DFT results

| Compound | Symmetry | System | Method | Remark | Result | experiment |
|---|---|---|---|---|---|---|
| Mo2Co3Pt4 | C2/m | - | LDA | doubtful: it includes the strain energy of another functional's geometry | formation energy -0.21 eV/atom | - |
| CdCo4Si3 | R3 | - | r2SCAN | - | density of states within about 0.4 eV of the Fermi level 0.446 states/eV per atom; spin polarisation near the Fermi level -37.57 %; largest spin moment on one atom 0.706 μB | - |
| (11-20) BiCdKCl6 surface | P312 | film thickness 3.5 Å | r2SCAN+SOC | doubtful: it includes the strain energy of another functional's geometry | surface energy 0.22 J/m2 | - |
| (0001) Rh2Cr surface | P63/mmc | film thickness 19.1 Å | r2SCAN | - | surface energy 1.49 J/m2 | - |
| (10-10) PdCa3Ba surface | P63/mmc | film thickness 14.1 Å | optB88-vdW | - | work function 2.50 eV | - |
| MnFeBr4 | R-3m | Cl substituting for Br (next to 3 Mn), 1 in 16 | r2SCAN+rVV10 | doubtful: the cells may be in different spin or electronic states, so their differences needn't come from the stated change | substitution energy -0.64 eV | - |
| Hg2ZnSTe2 | I-4m2 | (100) surface, 6.5 Å film | HSEsol | doubtful: it includes the strain energy of another functional's geometry | surface energy 0.27 J/m2 | - |
| (110) AuRu4Sc5 surface | P4/mmm | film thickness 9.1 Å | HSE12 | doubtful: it includes the strain energy of another functional's geometry | surface energy 2.02 J/m2 | - |
| SnInZn | F-43m | - | HISS | doubtful | density of states within about 0.2 eV of the Fermi level 0.405 states/eV per atom; mean Fermi velocity 12.78 10⁵ m/s | - |
| BiSrO3 | C2/c | Te_{Bi} defect (site 2 of 2), 1-in-8 replacement | PET-OMat-S (machine-learned potential) | - | substitution energy -1.32 eV | - |
| Ag8Y | I4/mmm | - | optB86b-vdW | - | computed band gap 0.00 eV | - |
| Ni5CoS8 | F-43m | Se_{S} defect (next to 4 Ni), 12.5% Se doping | SCAN+rVV10 | - | density of states within about 0.4 eV of the Fermi level 0.538 states/eV per atom | - |
| cubic cadmium(II) sulfide | F-43m | As_{Cd} defect, 1-in-16 replacement | HSE06 | - | computed widest gap near the Fermi level 1.835 eV; computed gap between filled and empty levels 0.000 eV | undoped CdS (sphalerite, F-43m): band gap 2.42 eV (298 K) |
| (10-10) PdRhIr surface | P-3m1 | film thickness 7.0 Å | HSE06 | - | work function 5.01 eV | - |
| AlPSe3 | C2/m | neutral v_{Se} defect (next to 2 Al and 1 P), 30-atom supercell, referenced to the pure elements | rVV10 | doubtful | formation energy 1.55 eV | - |
| ordered In0.875Ga0.125As0.625Sb0.375 | Pm | S_{As} defect (site 4 of 5), 1-in-10 replacement | r2SCAN+SOC | doubtful: it includes the strain energy of another functional's geometry | substitution energy 0.04 eV | - |
| (100) Ni3Pt4Fe surface | I4/mmm | film thickness 3.8 Å | r2SCAN | - | magnetic moment 1.01 μB/atom | - |
| RhGa8Se7 | C2/m | close dopant pair | HSE06+D3(BJ) | doubtful | net spin moment of the cell 0.000 μB; largest spin moment on one atom 0.000 μB | - |
| CdPb3SeTe3 | Cm | - | HISS | - | computed band gap 1.12 eV | - |
| MnCo6P4 | P-6m2 | - | PBEsol | - | lattice constant a 6.452 Å; lattice constant c 3.285 Å | - |
| Sn4TiSe10 | C2/m | - | HISS | - | computed smallest direct gap 1.553 eV | - |
| ordered Hf0.5Zr2.5AuN | I4/mmm | - | r2SCAN | - | formation energy -1.07 eV/atom | - |
| (100) Sc2SbSe surface | Pnma | film thickness 10.2 Å | r2SCAN | - | density of states within about 0.2 eV of the Fermi level 0.579 states/eV per atom | - |
| Li3SbNi2O6 | C2/m | neutral Li interstitial, 36-atom cell | r2SCAN | - | computed widest gap near the Fermi level 1.517 eV; computed gap between filled and empty levels 0.000 eV | - |